Q: What does rev-vdW-DF2 give for the reaction Ru(C6H6)(chd)(g) + 1/3 O3(g) → Ru(s) + 2 C6H6(g) + H2O(g) (chd: 1,3-cyclohexadiene) (remark: this method missed its lab check, putting depositions too far uphill)?
A: The ΔE_rxn (electronic) is -3.90 eV, the Gibbs free energy change at 200 °C for gaseous reactants and products each at 1 bar is -5.11 eV, the Gibbs free energy change at 300 °C for gaseous reactants and products each at 1 bar is -5.36 eV and the Gibbs free energy change at 400 °C for gaseous reactants and products each at 1 bar is -5.60 eV.

Task: estimate the optB88-vdW//rev-vdW-DF2 result for the reaction MoHCp(CO)3(g) + 5 H2O2(g) → Mo(s) + 5 CO2(g) + 3 CO(g) + 8 H2(g) (remark: this method missed its lab check, putting depositions too far uphill).
Answer: ΔE_rxn (electronic) -10.78 eV, Gibbs free energy change at 200 °C for gaseous reactants and products each at 1 bar -18.22 eV, Gibbs free energy change at 300 °C for gaseous reactants and products each at 1 bar -19.44 eV and Gibbs free energy change at 400 °C for gaseous reactants and products each at 1 bar -20.67 eV

Q: What does rev-vdW-DF2 give for the reaction Rh(CH2CHCH2)3(g) + 51/2 H2O2(g) → Rh(s) + 9 CO2(g) + 33 H2O(g) (remark: this method missed its lab check, putting depositions too far uphill)?
A: The ΔE_rxn (electronic) is -80.32 eV, the Gibbs free energy change at 200 °C for gaseous reactants and products each at 1 bar is -90.76 eV, the Gibbs free energy change at 300 °C for gaseous reactants and products each at 1 bar is -92.83 eV and the Gibbs free energy change at 400 °C for gaseous reactants and products each at 1 bar is -94.84 eV.

Task: estimate the RPBE//rev-vdW-DF2 result for the reaction Ir(MeCp)(chd)(g) + 9/4 (CH3)3CNH2(g) → Ir(s) + 75/8 C2H4(g) + 9/4 HCN(g) (chd: 1,3-cyclohexadiene) (remark: this method missed its lab check, putting depositions too far uphill).
Answer: ΔE_rxn (electronic) 7.44 eV, Gibbs free energy change at 200 °C for gaseous reactants and products each at 1 bar -0.17 eV, Gibbs free energy change at 300 °C for gaseous reactants and products each at 1 bar -1.57 eV and Gibbs free energy change at 400 °C for gaseous reactants and products each at 1 bar -2.96 eV